SevenNet-l3i5 (machine-learned potential) run on Mg4BeS3Te2 (space group R3m) finished: ΔHf = -0.96 eV per atom
HSE06 hybrid DFT run on MnSr2O3 (space group Immm) finished: lowest zone-center optical phonon frequency (negative if imaginary) = 120.1 cm-1